Computed values

Q: What does HLE16 give for SrIn2CdCl6 (space group #146)?
A: The mean electron effective mass is 1.25 m_e.

Q: What does rev-vdW-DF2 give for LiH3O2 (space group #12) (ε_biax = +1.5% in the (001) plane)?
A: The mean electron effective mass is 0.56 m_e.

Q: What does r2SCAN give for NaTlAu2I4 (space group #23) (remark: doubtful)?
A: The mean electron effective mass is 1.20 m_e.

Q: What does r2SCAN+rVV10 give for Pb3Sb2O8 (space group #12)?
A: The mean electron effective mass is 0.42 m_e.

Q: What does rVV10 give for C12H12N2Te2 (space group P-1) (at 2 GPa)?
A: The mean electron effective mass is 0.71 m_e.

Q: What does PBEsol give for orthorhombic barium indate (uniaxially strained by -1% along [010])?
A: The mean electron effective mass is 0.25 m_e.

Q: What does LDA give for 2H-WSe2 (space group P63/mmc)?
A: The mean electron effective mass is 0.49 m_e.

Q: What does rSCAN give for Li4HF3 (space group #221) (uniaxially strained by +1.5% along [111])?
A: The mean electron effective mass is 1.21 m_e.

Task: estimate the SCAN+rVV10 result for Be3Zn3SeTe5 (space group #156).
Answer: mean electron effective mass 0.20 m_e

Q: What does rVV10 give for Hf4ZrSSe9 (space group P3m1)?
A: The mean electron effective mass is 0.65 m_e.

Task: estimate the r2SCAN result for indium sulfide (space group #167) (uniaxially strained by -0.75% along [0001]).
Answer: mean electron effective mass 0.10 m_e

Task: estimate the r2SCAN result for ZrSnSe2S2 (space group #81) (P = 1.5 GPa).
Answer: mean electron effective mass 0.61 m_e